Calculated properties

| compound | case | theory | remark | result |
|---|---|---|---|---|
| O dangling bond (backed by one Si) with added H near the interface of SiO2 on Si(001) (model 4) | 7.4 Å into the amorphous SiO2 from interface 1 | DFT-r2SCAN | one site in one model; a lower structure may be missing; the same calculation in HSE06 missed its lab check | H binding energy with respect to the isolated atom, Fermi energy at the valence-band edge of Si (positive if binding is favourable) 5.21 eV; binding energy Eb with respect to a free H atom (EF at Si mid-gap, Eb > 0 if bound) 4.84 eV; H detachment energy to a free atom (electron chemical potential at the Si conduction band bottom, positive if bound) 4.46 eV |
| N_O + H near the interface of amorphous Al₂O₃ on amorphous InGaZnO₄ | 2.5 Å into the amorphous InGaZnO4 from interface 1 | DFT-HSE06 | one site in one model; not checked against measurements | binding energy of H relative to a free H atom (positive if bound), charge state 0 before and after binding 4.63 eV; energy released on binding a free H atom, with the Fermi level at the conduction-band minimum of amorphous InGaZnO₄ 3.67 eV |